Calculated properties

compound; symmetry; system; theory; remark; result
Zr3Sr2O8; C2/m, monoclinic; zirconium monovacancy (V_{Zr}), site 4h at 0 0.26 0.5, in the growth that favours it most; r²SCAN with HSE06 band edges; -; charge-state +4 formation energy (EF at the VB maximum) 1.52 eV
tetradymite-type Bi2Te2Se; R-3m; Mn on Bi's site, in the growth that favours it most; r²SCAN+rVV10 with HSE06 band edges; -; "charge-state +1 formation energy (EF at the VB maximum) 0.80 eV; charge-state 0 formation energy (EF at the VB maximum) 0.85 eV; charge-state -1 formation energy (EF at the VB maximum) 0.96 eV"
Ga2Ba4O7; P21/c, monoclinic; potassium-for-barium substitution (K_{Ba}), site 4e at 0.25 0.55 0.79, in the growth that favours it most; r²SCAN with HSE06 band edges; -; charge-state 0 formation energy (EF at the VB maximum) 1.15 eV
Mg3BN3; P4/mmm, tetragonal; manganese-for-magnesium substitution (Mn_{Mg}), site 1a at 0 0 0, in the growth that favours it most; r²SCAN with HSE06 band edges; further charges may be stable; charge-state +1 formation energy (EF at the VB maximum) -1.14 eV
cation-ordered rock-salt NbLi3O4; -; titanium-for-niobium substitution (Ti_{Nb}), in the growth that favours it most; r²SCAN with HSE06 band edges; -; "charge-state +2 formation energy (EF at the VB maximum) -0.66 eV; charge-state +1 formation energy (EF at the VB maximum) 0.26 eV; charge-state 0 formation energy (EF at the VB maximum) 1.64 eV; charge-state -1 formation energy (EF at the VB maximum) 2.75 eV"
HfGe2O6; C2/c, monoclinic; antimony-for-germanium substitution (Sb_{Ge}), in the growth that favours it most; r²SCAN with HSE06 band edges; -; "charge-state +1 formation energy (EF at the VB maximum) -1.91 eV; charge-state 0 formation energy (EF at the VB maximum) 2.08 eV; charge-state -1 formation energy (EF at the VB maximum) 5.74 eV"
AgMg2GaS4; I-42m; Mn on Mg's site, in the growth that favours it most; r²SCAN with HSE06 band edges; -; "charge-state +1 formation energy (EF at the VB maximum) -0.45 eV; charge-state 0 formation energy (EF at the VB maximum) 0.02 eV"
ZrO2; Pca21, orthorhombic; titanium-for-zirconium substitution (Ti_{Zr}), in the growth that favours it most; r²SCAN with HSE06 band edges; -; "charge-state +2 formation energy (EF at the VB maximum) -1.25 eV; charge-state 0 formation energy (EF at the VB maximum) 0.59 eV"
cubic Hf3N4; I-43d, cubic; niobium-for-hafnium substitution (Nb_{Hf}), in equilibrium with the phases into which the crystal would decompose; r²SCAN with HSE06 band edges; -; "charge-state +1 formation energy (EF at the VB maximum) -0.58 eV; charge-state 0 formation energy (EF at the VB maximum) 1.33 eV; charge-state -1 formation energy (EF at the VB maximum) 3.34 eV; charge-state -2 formation energy (EF at the VB maximum) 5.54 eV; charge-state -3 formation energy (EF at the VB maximum) 7.70 eV"
RbZn2HP2O8; P-1, triclinic; hydrogen monovacancy (V_{H}), in the growth that favours it most; r²SCAN with HSE06 band edges; -; "charge-state +1 formation energy (EF at the VB maximum) 1.20 eV; charge-state 0 formation energy (EF at the VB maximum) 1.84 eV; charge-state -1 formation energy (EF at the VB maximum) 3.55 eV"
magnesium orthosilicate; P-3m1; Sm-for-Mg substitution, lattice site 1a (0 0 0), growth environment most favourable for its incorporation; r²SCAN with HSE06 band edges; further charges may be stable; "charge-state +1 formation energy (EF at the VB maximum) -4.38 eV; charge-state 0 formation energy (EF at the VB maximum) 1.37 eV"
Li2Mg2S3O12; Pbcn, orthorhombic; copper-for-magnesium substitution (Cu_{Mg}), in the growth that favours it most; r²SCAN with HSE06 band edges; -; "charge-state +1 formation energy (EF at the VB maximum) -0.48 eV; charge-state 0 formation energy (EF at the VB maximum) 0.51 eV"
BaSi4O9; P-6c2, hexagonal; barium interstitial (Ba_{i}), in the growth that favours it most; r²SCAN with HSE06 band edges; further charges may be stable; charge-state +1 formation energy (EF at the VB maximum) 0.64 eV
C6H4Ag2N2O5; P21/c; F on O's site, site 4e at 0.18 0.52 0.25, in equilibrium with the phases into which the crystal would decompose; r²SCAN+rVV10 with HSE06 band edges; further charges may be stable; charge-state +1 formation energy (EF at the VB maximum) -0.42 eV
Ba2CaWO6; I4/m; Ca on W's site, in the growth that favours it most; r²SCAN with HSE06 band edges; -; "charge-state -1 formation energy (EF at the VB maximum) 6.43 eV; charge-state -2 formation energy (EF at the VB maximum) 8.28 eV; charge-state -4 formation energy (EF at the VB maximum) 12.72 eV"
Y3InO6; R-3; interstitial O, in the growth that favours it most; r²SCAN with HSE06 band edges; -; charge-state +2 formation energy (EF at the VB maximum) 1.05 eV